First-principles data

When rock salt HLi is calculated with DD-RSH-CAM, the theoretical energy by which the lowest direct gap exceeds the band gap with the DD-RSH-CAM functional is 0.00 eV.
We ran DD-RSH-CAM with spin-orbit coupling on cadmium dolomite (C2CdMgO6) and found that its theoretical energy by which the lowest direct gap exceeds the band gap with the DD-RSH-CAM functional is 0.72 eV.
We ran DD-RSH-CAM with spin-orbit coupling on Li2BaAs2 (I4/mmm) and found that its theoretical energy by which the lowest direct gap exceeds the band gap with the DD-RSH-CAM functional is 0.25 eV.
When tetragonal Cs2S5Si2 (No. 121) is calculated with DD-RSH-CAM with spin-orbit coupling, the theoretical energy by which the lowest direct gap exceeds the band gap with the DD-RSH-CAM functional is 0.00 eV.
We ran DD-RSH-CAM with spin-orbit coupling on monoclinic BKSe3Tl2 (No. 11) and found that its theoretical energy by which the lowest direct gap exceeds the band gap with the DD-RSH-CAM functional is 0.00 eV.
When trigonal KLuP2S6 (No. 149) is calculated with DD-RSH-CAM with spin-orbit coupling, the theoretical energy by which the lowest direct gap exceeds the band gap with the DD-RSH-CAM functional is 0.14 eV.
We ran DD-RSH-CAM with spin-orbit coupling on ZnIn2Se4 (I-4) and found that its theoretical energy by which the lowest direct gap exceeds the band gap with the DD-RSH-CAM functional is 0.00 eV.
We ran DD-RSH-CAM with spin-orbit coupling on RbAlH2 (Pnma) and found that its theoretical energy by which the lowest direct gap exceeds the band gap with the DD-RSH-CAM functional is 0.00 eV.